Calculated properties

(11-20)-oriented YZr2N3 surface [P-3m1], 9.8 Å thick layer | BEEF-vdW | work function: 3.12 eV
(100)-oriented YMnSiN surface [P4/nmm], 5.4 Å thick layer | HSE06 | density of states within about 0.2 eV of the Fermi level: 0.282 states/eV per atom | spin polarisation near the Fermi level: 43.70 % | largest spin moment on one atom: 3.640 μB
(110)-oriented ordered Pt2Ge0.2Si0.8 surface [C2/m], 10.7 Å thick layer | PBEsol | surface energy: 2.11 J/m2
Sr3As2 [Immm] | LDA | shear modulus (Hill average): 9.90 GPa | Young's modulus (Hill average): 26.89 GPa | Poisson's ratio (Hill average): 0.358 | longitudinal speed of sound in a polycrystal: 3.500 km/s | transverse speed of sound in a polycrystal: 1.644 km/s | elastic Debye temperature: 164.7 K
(0001)-oriented Sc4Pd2Al surface [R-3m], 22.0 Å thick layer | HSE06 | theoretical band gap: 0.00 eV
Ga2BAs3 [I-4m2], (100) surface, 3.8 Å film | PBEsol | surface energy: 0.60 J/m2
MgHgTe2 [Pmn21] | PBEsol (remark: doubtful) | mean electronic relative permittivity: 10.43 | long-wavelength refractive index (mean over directions): 3.230
BaAlGaB2O7 [R3] | PBEsol | formation energy: -2.65 eV/atom
hcp Ag [P63/mmc], Li substituting for Ag, 1 in 36 | PBEsol | substitution energy: -0.55 eV
TiNb2Si6 [C222], In_Si (next to 4 Nb, 9 Si and 1 Ti), 1-in-24 replacement | PBEsol | density of states within about 0.4 eV of the Fermi level: 0.295 states/eV per atom
SrMg6Ag2 [P4/mmm] | HSE06 | density of states within about 0.4 eV of the Fermi level: 0.346 states/eV per atom
Ti2MnTe6 [C2/m], sheet, 1 ML | r2SCAN+rVV10 | magnetic moment: 0.37 μB/atom
(010)-oriented TaNiGe surface [Pnma], 5.6 Å thick layer | r2SCAN | work function: 4.76 eV
VFe3 [Fmmm] | MACE-MPA-0 (machine-learned potential) | volume: 11.6 Å³/atom
magnesium polonide [F-43m] | r2SCAN | bulk modulus: 32 GPa
(010)-oriented TiTaO4 surface [P21/c], 9.4 Å thick layer | HSE12s | largest spin moment on one atom: 0.750 μB
CaCuBi [F-43m] | PBEsol (remark: without LO-TO splitting) | highest zone-center phonon: 193 cm-1
DyCu4Al8 [C2/m] | SOGGA | density of states within about 0.4 eV of the Fermi level: 0.602 states/eV per atom | spin polarisation near the Fermi level: -58.46 % | largest spin moment on one atom: 4.586 μB
Sc4GeN3 [P63/mmc], In substituting for Ge, 1 in 6 | r2SCAN+SOC | density of states within about 0.4 eV of the Fermi level: 0.185 states/eV per atom
YPd5Si [P4/mmm], neutral V_Pd (11-fold site), supercell size: 28 atoms | HISS | density of states within about 0.4 eV of the Fermi level: 0.143 states/eV per atom
Pt12Pd3Ga [P4/mmm], neutral V_Pt (site 4 of 5), 32-atom supercell, referenced to the pure elements | r2SCAN | formation energy: 0.85 eV
(0001)-oriented Ca4Pd2Au surface [R-3m], 8.1 Å thick layer | r2SCAN | mean distance to the nearest neighbour: 3.016 Å | distance between the film's outermost nuclei: 6.193 Å | shortest distance between two atoms: 2.965 Å
(110)-oriented MgAu2Bi surface [P4/mmm], 7.3 Å thick layer | PBEsol (remark: doubtful) | work function: 4.21 eV
Y2Co3RhB4C2 [C222] | SevenNet-0 (machine-learned potential) | shear modulus (Hill average): 52.41 GPa | Young's modulus (Hill average): 144.5 GPa | highest zone-centre vibration of the computed cell: 1245 cm⁻¹ | energy of mixing from YRh2B2C and YCo2B2C in the I4/mmm structure: 16.85 meV/atom | Poisson's ratio (Hill average): 0.378 | longitudinal speed of sound in a polycrystal: 6.428 km/s